{"formula": "K₂PbSnBr₂Cl₄", "sg": "No. 14", "xc": "G0W0 with spin-orbit coupling", "computed Eg [eV]": 2.60}